Calculated properties

GaSe:Be (N_Be = 10^19.9 cm⁻³, T_growth = 900 °C, anion share = 1) by VASP (PBEsol) -> log10 hole carrier concentration (cm-3) 19.63, log10 of the compensating charge density in cm⁻³ 19.26, supersaturation Δμ 0.594 eV
germanium (dopant: gallium, concentration: 10^20.3 atoms/cm³, growth temperature: 700 °C) by HSE (25% exact exchange in Si, 33% in Ge) defect energies with mass action -> log10 hole carrier concentration (cm-3) 20.30, log₁₀ solid solubility (cm⁻³) 20.56
MoS2:Nb (N_Nb = 10^19 cm⁻³, T_growth = 900 °C, anion share = 0.1) by our DFT code (r²SCAN) -> log10 hole carrier concentration (cm-3) 18.46, log₁₀ solid solubility (cm⁻³) 20.19, supersaturation Δμ -0.602 eV
WS2:Ta (N_Ta = 10^17 cm⁻³, T_growth = 900 °C, anion share = 0) by VASP (PBEsol) -> log10 hole carrier concentration (cm-3) 16.80, supersaturation Δμ -1.57 eV